DFT results

PtPdLa2Sb2 [P3m1] | r²SCAN+rVV10 | Drude plasma frequency 1.14 eV | Fermi velocity v_F (rms) 2.62 ×10⁵ m/s | ρ_0 × λ 127 ×10⁻¹⁶ Ω m² | lowest plasma frequency ω_p 0.66 eV | maximum Drude plasma frequency 1.31 eV | figure of merit ρλ along the optimal transport axis 98.4 ×10⁻¹⁶ Ω m²